compound & space group & method & enthalpy of formation [eV atom⁻¹] \\
\hline
Cd5Zn3Se4S4 & P-4 & r2SCAN meta-GGA & -0.8 \\
Ag$_{2}$Cl$_{5}$Cs$_{3}$ & P-4m2 & r2SCAN+rVV10 & -1.6 \\
C$_{3}$MnN$_{3}$Pt & C2/m & r2SCAN meta-GGA & 0.1 \\
As$_{2}$FeLi$_{2}$Mo & P-4m2 & r2SCAN meta-GGA & -0.5 \\
LaCu4Zn & P-6m2 & r2SCAN meta-GGA & -0.2 \\
BeCrTe$_{2}$Ti$_{4}$ & I4/mcm & r2SCAN meta-GGA & -0.3 \\
Li$_{11}$N$_{5}$Ni$_{2}$ & Cm & r2SCAN meta-GGA & -0.4 \\
BiSnCs₂As & Ima2 & r2SCAN meta-GGA & -0.5 \\
KNiO$_{4}$V & Pna2$_{1}$ & r2SCAN meta-GGA & -2.1 \\
ZrFe6Ge6 & P6/mmm & r2SCAN meta-GGA & -0.2 \\
Sc$_{4}$Si$_{5}$Zr & Cmcm & GGA-PBE & -0.9 \\
MoN$_{2}$Nb & P6$_{3}$/mmc & r2SCAN meta-GGA & -0.9 \\